DFT results

compound & space group & theory & electron effective mass [electron masses] \\
\hline
ordered Ba$_{0.5}$Sr$_{0.25}$Ca$_{0.25}$Se & #10 & r²SCAN+rVV10 & 0.45 \\
zinc-blende Ge$_{0.5}$Si$_{0.5}$ & - & r2SCAN & 0.29 \\
Ba3CrLuS6 & R-3c & r²SCAN+rVV10 & 2.10 \\
C$_4$H$_7$ClN$_2$Na$_2$O$_4$S & #74 & r²SCAN+rVV10 & 2.30 \\